Computed values

DFT-r2SCAN gives Lu$_{3}$As$_{2}$Se in Immm a shear modulus of 62 GPa and a Young's modulus of 151 GPa.